WC gives KSrHfNbO6 in F-43m a formation energy per atom of -3.2 eV atom⁻¹.

r2SCAN+D3(BJ)-ATM gives trigonal ZnS in P3m1 a calculated Eg^dir of 2.759 eV. Measurements on ZnS (sphalerite, F-43m) find a band gap of 3.6 eV.

r2SCAN+D3(BJ) predicts that orthorhombic Cs2HfO3 in Cmcm has a lowest zone-centre optic mode frequency (negative when imaginary) of 46.30 cm-1, a mean high-frequency relative permittivity of 3.308 and a static refractive index n(0) averaged over directions of 1.819.

r²SCAN predicts that monoclinic ordered Ge0.75Si0.25 in P21/m (+1% biaxial strain parallel to (001)) has a lowest zone-centre optic mode frequency (negative when imaginary) of 66.69 cm-1.

PET-MAD-S 1.6 (machine-learned potential) predicts that hexagonal NbAg2 in P6/mmm (applied [0001]–[1-100] shear of +3.38%) has a strain energy of 1.419 meV atom⁻¹ and a shear stress of 0.757 GPa.

SevenNet-l3i5 (machine-learned potential) gives cubic Pb3CdTe4 in P-43m a stiffness matrix element C11 of 29.89 GPa, a stiffness matrix element C12 of 25.69 GPa and a stiffness matrix element C44 of -7.59 GPa.

HSE06+D3(BJ) predicts that HfSnPtS6 in P3m1 has a calculated Eg^dir of 2.280 eV.

SOGGA gives monoclinic Sr2MgBr6 in C2/m a me* of 0.33 m_0.

PBEsol predicts that cubic H8N2ClF in F-43m (under 5 GPa) has a hole effective mass mh* harmonically averaged over directions of 1.397 m_0.

HSE06 predicts that monoclinic PbSn4Se5 in C2/m ((001) in-plane biaxial strain of +2.4%, no out-of-plane cell relaxation) has a calculated energy gap of 0.0 eV.

r2SCAN+rVV10 predicts that tetragonal MgMnCoPt in P-42m (+1% biaxial strain parallel to (100)) has a mean density of states in a window of roughly ±0.4 eV centred on EF of 0.626 states/eV per atom, an electron spin polarization in an energy window around EF of -38.64 % and a maximum atom-resolved spin moment of 3.748 μB.

r²SCAN predicts that SrCu2O4 in I41/a has an energy at which optical absorption first reaches 10 per micrometre of 1.467 eV, a R(589 nm) of 33.42 %, a RI at 589 nm of 3.365, a 589 nm extinction coefficient of 1.079, a RI at 193 nm of 1.516 and a 193 nm extinction coefficient of 0.321.

PBEsol predicts that monoclinic Ga5NPAs3 in Cm (under 6 GPa) (remark: doubtful: the gap is so narrow that the bands may be crossed or inverted) has a calculated Eg^dir of 0.054 eV.

PBEsol predicts that Pb4SnSTe2Se2 in C2/m has a volume of 29 Å³/atom.

r2SCAN+D3(BJ) predicts that triclinic C20H16Br2 in P-1 (+1.5% biaxial strain parallel to (001)) (remark: doubtful) has a hole effective mass mh* harmonically averaged over directions of 5.426 m_0.

PBEsol predicts that tetragonal CdSn4S2Te3 in I4/mmm has a mean density of states in a window of roughly ±0.2 eV centred on EF of 0.251 states/eV per atom.

r²SCAN predicts that SrAu2 in P6/mmm has a mean density of states in a window of roughly ±0.2 eV centred on EF of 0.294 states/eV per atom, an average Fermi velocity of 8.490 10⁵ m/s, an arithmetic mean of the Voigt and Reuss shear moduli of 18.28 GPa, a Hill-averaged Young's modulus of 49.67 GPa, a stiffness matrix element C11 of 112.2 GPa and a stiffness matrix element C12 of 86.74 GPa.

r²SCAN gives orthorhombic MgHf4N5 in Immm (using the MgTi4N5 cell parameters) a mean density of states in a window of roughly ±0.2 eV centred on EF of 0.176 states/eV per atom, an arithmetic mean of the Voigt and Reuss shear moduli of 275.0 GPa, a Hill-averaged Young's modulus of 697.9 GPa, a ν (Hill average) of 0.269, a longitudinal sound velocity vl (polycrystalline) of 7.854 km s⁻¹ and a S-wave velocity of the polycrystalline material of 4.416 km s⁻¹.

M08-HX gives orthorhombic ordered MgSb0.5As1.5 in Cmc21 (under 0.5 GPa) a calculated energy gap of 3.1 eV.

optB88-vdW predicts that tetragonal Pd6AlSb in P4/mmm has a mean density of states in a window of roughly ±0.4 eV centred on EF of 0.462 states/eV per atom.

Stillinger-Weber (force field) gives hexagonal ZnTe in P63mc an arithmetic mean of the Voigt and Reuss shear moduli of 20.11 GPa, a Hill-averaged Young's modulus of 53.35 GPa, a stiffness matrix element C11 of 79.43 GPa, a stiffness matrix element C12 of 38.49 GPa, a stiffness matrix element C13 of 35.94 GPa and a stiffness matrix element C33 of 81.79 GPa. Experiment gives ZnTe (F-43m) a shear modulus of 23 GPa (polycrystal, 298 K) and a Young's modulus of 61.1 GPa.

WC predicts that tetragonal Ni2CuSn in P4/mmm has a mean density of states in a window of roughly ±0.2 eV centred on EF of 0.566 states/eV per atom and an average Fermi velocity of 4.524 10⁵ m/s.

PET-OMat-S (machine-learned potential) predicts that rhombohedral AgNi2IO6 in R3 (remark: not the ground state) has a bulk modulus B0 of 119 GPa.

OFR2 predicts that tetragonal Hf2TaSi2 in P4/mbm has a volume of 17 Å³/atom.